Simulation summary

## Si-H bond cleavage in SiH(SiH3)2-H (Si cluster model) by aqueous HF, 3 further explicit waters, etchant at 1 mol/L, associative path
ωB97M-V/SMD//B3LYP-D4 results
remark: this method missed its lab check; in ωB97M-V/SMD it lies below a neighboring minimum, so is no barrier from that side
Gibbs energy of the second transition state relative to the separated reactants (Si-H breaks and H transfer, 25 °C): 81.8 kJ/mol